1. Th$_{5}$CdAs$_{4}$ (I4/m): r2SCAN+rVV10 bulk modulus B$_{0}$ 98 GPa
2. Na$_{7}$VO$_{6}$ (P2$_{1}$3): r²SCAN bulk modulus B$_{0}$ 51 GPa
3. ScTh$_{3}$P$_{2}$O$_{3}$N (P3m1): r²SCAN bulk modulus B$_{0}$ 138 GPa
4. CsVF3 (R-3m): r2SCAN+U bulk modulus B$_{0}$ 55 GPa
5. MnCo$_{4}$Ir$_{2}$B$_{5}$ (P$\bar{3}$m1): r²SCAN bulk modulus B$_{0}$ 247 GPa
6. D03 Ta$_{3}$W (Fm$\bar{3}$m): r²SCAN bulk modulus B$_{0}$ 229 GPa
7. Co$_{3}$ZnC (Pm$\bar{3}$m): PBEsol bulk modulus B$_{0}$ 249 GPa
8. BaCoO3 (Pm-3m): r²SCAN bulk modulus B$_{0}$ 147 GPa
9. Ti$_{2}$VGa (Cmcm): r²SCAN bulk modulus B$_{0}$ 123 GPa
10. Ba$_{4}$Ag$_{2}$PbBi$_{2}$Te$_{4}$Se$_{2}$ (R$\bar{3}$m): r2SCAN+rVV10 bulk modulus B$_{0}$ 38 GPa
11. Ge3MoO8 (C2/m): r²SCAN bulk modulus B$_{0}$ 251 GPa
12. TiNbVAl (F$\bar{4}$3m): r²SCAN bulk modulus B$_{0}$ 131 GPa
13. Fe$_{6}$UO$_{12}$ (R$\bar{3}$): r²SCAN bulk modulus B$_{0}$ 193 GPa
14. W$_{4}$MnB$_{4}$ (Immm): r²SCAN bulk modulus B$_{0}$ 294 GPa
15. LuCr$_{2}$Zn$_{4}$ (I4/mmm): r²SCAN bulk modulus B$_{0}$ 94 GPa
16. MgB$_{2}$O$_{4}$ (P2$_{1}$/c): r²SCAN bulk modulus B$_{0}$ 162 GPa